Calculated properties

compound	space group	system	method	remark	result
neodymium hafnium nitride NdHf2N3	P-3m1	-	r2SCAN, with independent particles	-	film's extinction coefficient k at 193 nm 1.32; film's refractive index n at 193 nm 2.47; thickness for an optical density of 3 at 193 nm 78 nm
NiGeF6	R-3	-	Boltzmann equation in r2SCAN+U	without scattering by spins	ratio of the best direction's lattice thermal conductivity to the worst's at 300 K by the Boltzmann equation in r2SCAN+U 1.36; lattice thermal conductivity in its worst direction at 300 K by the Boltzmann equation in r2SCAN+U 7.99 W/(m K); mean lattice thermal conductivity in r2SCAN+U at 300 K 8.96 W/(m K)
Y2TeSe2	Immm	-	G0W0@r2SCAN (with r2SCAN's spin-orbit coupling added)	-	calculated least direct gap by G0W0 with spin-orbit coupling 2.96 eV; calculated excess of the least direct gap over the band gap by G0W0 with spin-orbit coupling 0.46 eV
Al2GeSe	I-42d	-	G0W0 with the Wannier-Mott model (from r2SCAN)	with the binding by the Wannier-Mott model	energy of the lowest direct exciton by G0W0 and the Bethe-Salpeter equation 2.26 eV
gallium sulfide GaS2	P-1	-	DD-r2SCANH with spin-orbit coupling	-	excess of the least direct gap over the band gap by DD-r2SCANH 0.03 eV
Ag2MgSiS4	Pc	(230) surface	r2SCAN+rVV10	perhaps lowered by a distortion	surface energy 0.54 J/m²
Ti2AlC MAX phase	P63/mmc	-	Meep, on r2SCAN	-	wire-grid extinction ratio at 365 nm 30.1 dB; wire-grid transmittance at 365 nm 65 %
strontium iron iridium oxide SrFeIrO6	P312	-	r2SCAN meta-GGA	-	net moment 0.00 μB per atom
tantalum cobalt boride TaCo2B2	I4/mmm	-	r2SCAN meta-GGA	-	energy of formation -0.50 eV per atom
Pa-Sc-Pd compound PaSc3Pd12	P4/mmm	-	r2SCAN meta-GGA	-	energy of formation -0.89 eV per atom
Cu2MgSiSe4	Pmn2_1	-	DD-RSH-CAM with spin-orbit coupling	-	calculated band gap 2.75 eV
strontium indium oxide Sr4In2O7	P2_1/c	-	r2SCAN meta-GGA	-	shear modulus 29 GPa; Young's modulus 76 GPa
NaBiTe2	R-3m	-	r2SCAN meta-GGA	-	volume 33.0 Å³ per atom
MgAl10O16	R3m	-	Boltzmann equation in r2SCAN	-	share of the lattice thermal conductivity that is tunnelling between modes at 600 K by the Boltzmann equation in r2SCAN 15.00 %; ratio of the best direction's lattice thermal conductivity to the worst's at 600 K by the Boltzmann equation in r2SCAN 1.11; lattice thermal conductivity in its worst direction at 600 K by the Boltzmann equation in r2SCAN 10.66 W/(m K); mean width of the phonons, as a share of their frequency, at 600 K by the Boltzmann equation in r2SCAN 1.90 %; mean lattice thermal conductivity in r2SCAN at 600 K 11.4 W/(m K)
Sr3MnN3	P63/m	-	r2SCAN+DMFT at 600 K, paramagnetic, with an assumed rate for phonons	-	resistivity at 600 K by DMFT 500 μΩ cm
FeVSbO6	P4_2nm	-	r2SCAN+U	-	lowest optical vibration at Γ 119 cm⁻¹
magnesium zinc oxide Mg2ZnO3	P-3m1	temperature: 300, grain: 20, mass of: Zn, mass: 112.4	Boltzmann equation in r2SCAN, with Zn's mass set to 112.4	-	mean lattice thermal conductivity in grains of 20 nm at 300 K by the Boltzmann equation in r2SCAN, with one element's mass changed 5.95 W/(m K)
huntite-type SmAl3(BO3)4	-	-	r2SCAN+rVV10	-	shear modulus 88 GPa; Young's modulus 231 GPa
Y3BiO7	Cmcm	-	r2SCAN meta-GGA	-	lattice thermal conductivity in its best direction at 300 K by the Boltzmann equation in r2SCAN 3.39 W/(m K)
Cd5Te4S	I-4	temperature: 600, bands: hse06, carriers: electrons, doping: 19	AMSET without the carriers' screening of phonons (r2SCAN's bands fitted to HSE06's, with spin-orbit coupling)	-	Seebeck coefficient with 10¹⁹ electrons per cm³ at 600 K by AMSET -135 μV/K; peak power factor with electrons at 600 K by AMSET 4.1 μW/(cm K²); peak power factor with electrons at 600 K by AMSET along the best axis 4.2 μW/(cm K²); ratio of the best axis's peak power factor with electrons at 600 K by AMSET to the worst axis's at that doping 1.0; peak figure of merit with electrons at 600 K for an assumed lattice 0.21
Pb(BF4)Cl	Pmn21	-	r2SCAN+rVV10	-	volume 14.4 Å³ per atom
CdIn4P4Se	I-4	-	G0W0@HSE06 with spin-orbit coupling	-	inversion energy by G0W0 (negative if inverted) 1.44 eV; margin of the class by G0W0 1.44 eV
Ag2ZnGeS4	Pc	temperature: 300	r2SCAN meta-GGA	-	lattice thermal conductivity along c at 300 K by the Boltzmann equation in r2SCAN 0.69 W/(m K)
Fe8Ir	I4/mmm	(301) surface	r2SCAN meta-GGA	-	work function 4.89 eV
GeSiO4	C222_1	-	r2SCAN meta-GGA	-	energy of formation -2.37 eV per atom
magnesium cadmium oxide Mg2CdO3	I4/mmm	wavelength: 470, thickness: 500, diameter: 20, bias: 1.2, gap: HSE06, bands: semilocal	AMSET (on r2SCAN's bands)	-	mobility of electrons in the photodiode 144.8 cm²/(V s); mobility of holes in the photodiode 38.4 cm²/(V s)
Dy-Ni-Ga compound Dy6Ni2Ga	Immm	-	r2SCAN, for the best-conducting or the mean polarisation	above a zero of ε1 at 0.75 eV that is too damped to count	energy of the lowest plasmon for the best-conducting or the mean polarisation 13.30 eV
1T-lithium titanium disulfide	P-3m1	-	r2SCAN+rVV10	the magnetic order is undecided	largest atomic moment 0.62 μB; magnetisation 0.15 T; size of the spin polarisation at Fermi level 27 %; lead of parallel spins over the best other order 3 meV per magnetic atom
Na3InO3	P-1	-	AMSET without the carriers' screening of phonons (r2SCAN's bands fitted to HSE06's, with spin-orbit coupling)	-	share of polar phonons in the pure crystal's scattering of electrons at 900 K 100 %; ratio of the best axis's peak power factor with electrons at 900 K by AMSET to the worst axis's at that doping 1.2; peak power factor with electrons at 900 K by AMSET along the best axis 2.2 μW/(cm K²); conductivity with 10¹⁹ electrons per cm³ at 900 K by AMSET 9 S/cm; mobility with 10¹⁹ electrons per cm³ at 900 K by AMSET 6 cm²/(V s)
silver magnesium aluminum selenide AgMg2AlSe4	I-42m	-	r2SCAN meta-GGA	-	volume 25.4 Å³ per atom
copper sulfide Cu5S4	I-42m	-	r2SCAN+rVV10, from the optical spectrum	-	plasma energy of the free electrons 4.05 eV
CuAlTeSe	Cc	-	r2SCAN+rVV10, Reuss's bound at 300 K	-	Reuss bulk modulus at 300 K by r2SCAN with dispersion forces 63.5 GPa